Computed values

SbAl3As4 [#215] by PBEsol -> min. optical phonon freq. at Γ (imag. as negative) 33.09 cm-1
B2 PdCu, biaxially strained by +1.2% in the (001) plane by SevenNet-0 (machine-learned potential) -> min. optical phonon freq. at Γ (imag. as negative) 192.3 cm-1